Calculated properties

Q: What does DFT-HSE06 give for the (010) surface of InAl2B2As5 (Cm) (3.8 Å film)?
A: The calculated smallest direct gap is 2.258 eV.

Q: What does DFT-r2SCAN give for a copper-on-magnesium substitution (10-fold site) in Mg$_5$YPt (Cmcm) (1 out of 30)?
A: The lattice constant a is 4.272 Å, the lattice constant b is 10.05 Å, the lattice constant c is 14.15 Å, the mean distance from the doped site to its 10 nearest neighbours is 3.029 Å and the change in volume per atom is -1.487 %.

Q: What does DFT-r2SCAN give for BaO$_3$ (Aea2)?
A: The volume is 17 Å³ per atom.

Q: What does DFT-HSE06 give for Sc$_2$V$_3$O$_8$ (100) (C2/m) (thickness t = 5.0 Å)?
A: The electron affinity is 1.0 eV.

Q: What does DFT-r2SCAN give for the (110) surface of Nb5Mo4Al (P4/mmm) (4.6 Å film)?
A: The mean distance to the nearest neighbour is 2.596 Å, the distance between the film's outermost nuclei is 3.097 Å and the shortest distance between two atoms is 2.538 Å.

Task: estimate the r2SCAN+SOC result for a lead-on-silicon substitution in diplatinum silicide (I4/mmm) (1 out of 8).
Answer: density of states within about 0.4 eV of the Fermi level 0.269 states/eV per atom

Task: estimate the DFT (LDA) result for TeSeO$_4$ (Pmc2$_1$) (remark: doubtful: it includes the strain energy of another functional's geometry).
Answer: energy of mixing from SeO2 and TeO2 in the Pmc21 structure -8.728 meV/atom

Task: estimate the DFT-PBEsol result for a neutral missing sulfur atom in BaCu$_3$S$_3$ (R$\bar{3}$) (28-atom simulation cell).
Answer: density of states within about 0.4 eV of the Fermi level 0.444 states/eV per atom

Q: What does r2SCAN+SOC give for neutral phosphorus on the indium site (next to 4 As) in In$_2$Ga$_5$P$_2$As$_5$ (Imm2) (28-atom cell, μ$_i$ = μ$_i$(pure element)) (remark: doubtful: it includes the strain energy of another functional's geometry)?
A: The formation energy is 2.4 eV.

Q: What does DFT-r2SCAN give for Ti$_6$GaSi (P$\bar{6}$m2)?
A: The density of states within about 0.4 eV of the Fermi level is 0.862 states/eV per atom.

Task: estimate the DFT-PBEsol result for neutral strontium on the rhodium site in SrRhNiGa$_2$ (I$\bar{4}$m2) (25-atom simulation cell).
Answer: density of states within about 0.4 eV of the Fermi level 0.568 states/eV per atom

Q: What does DFT-r2SCAN give for NbV$_2$C (Cmcm)?
A: The lattice constant a is 3.087 Å, the lattice constant b is 8.872 Å and the lattice constant c is 6.917 Å.

Q: What does DFT-PBEsol give for Zn substituting for Ni (4-fold site) in Ni5B3 (Fmmm) (1 in 20)?
A: The density of states within about 0.4 eV of the Fermi level is 0.493 states/eV per atom.

Task: estimate the r2SCAN+rVV10+SOC result for a neutral missing selenium atom (next to 1 Hg and 3 Zn) in HgZnSe$_2$ (Pmn2$_1$) (32-atom cell, μ$_i$ = μ$_i$(pure element)) (remark: doubtful: it includes the strain energy of another functional's geometry).
Answer: formation energy 2.4 eV

Task: estimate the DFT-HSE06 result for the (100) surface of FePt2Ni (I-4m2) (9.3 Å film).
Answer: calculated band gap 0.0 eV

Task: estimate the DFT-r2SCAN result for Zr$_3$TiCo$_4$Ge$_4$ (Cm).
Answer: calculated band gap 0.0 eV